First-principles data

amorphous InGaZnO4 of low density (4.75 g/cm³), O atom (neighbours Ga at 1.86 Å (which has 4 O), In at 2.09 Å (5 O), In at 2.21 Å (6 O)), defect-free, quenched sample 8, 1 eV broadening, energy scale calibrated to ZnO's measured peak by r2SCAN with a full core hole (remark: such values missed their lab check; a learned potential made the glass) → O K-edge absorption onset at a cross section of 0.25 Mb 531.42 eV, O K-edge XAS intensity-weighted average energy (IWAE, 528–548 eV) 538.14 eV, O K-edge XAS peak position (1st of 2 peaks) 534.4 eV, O K-edge XAS peak position (peak 2 of 2) 538.4 eV